Computed values

[r²SCAN] Ga dangling bond back-bonded to three N atoms near the interface of SiO2 on the polar faces of Al0.25Ga0.75N, 0.6 Å into the Al0.25Ga0.75N from interface 1, the metal face, (0001), of Al0.25Ga0.75N against SiO2 (remark: one site in one model; one charge is only metastable; the same calculation in HSE06 failed its lab check on Si and SiC): transition level above valence band of Al0.25Ga0.75N (0/-1) = 3.13 eV